Calculations on a substitutional arsenic impurity at the selenium site in a sheet of ordered In₀.₅Ga₀.₅S₀.₅Se₀.₅ (1 of 9 replaced) with DFT-LDA yield a theoretical widest gap near the Fermi level of 0.941 eV and a theoretical gap between filled and empty levels of 0.000 eV.

With PBE+D3, we obtain for a substitutional germanium impurity at the arsenic site in ordered AlP₀.₅As₀.₅ [R3m, rhombohedral] (1 of 7 replaced) a theoretical widest gap near the Fermi level of 1.109 eV and a theoretical gap between filled and empty levels of 0.000 eV.